First-principles data

phosphorus segregated at the Rh(111)∥TiN(001) coincidence interface, A = 1.00 nm² per solute, coincidence lattice of 16:11 surface meshes, azimuthal rotation 4.3°, TiN strained by 2.4% and -0.8% by RPBE (remark: not checked against measurements; an idealized interface, with no sites tried inside the TiN) => ΔE_seg for the most stable segregation site, bulk Rh substitutional reference (negative = attractive) -1.01 eV
Zn at the Σ9 (221)[1-10] symmetric tilt grain boundary in fcc Rh, one solute atom per 0.87 nm² by DFT-r2SCAN (remark: this method missed its lab check) => ΔE_seg for the most stable segregation site, bulk Rh substitutional reference (negative = attractive) -0.10 eV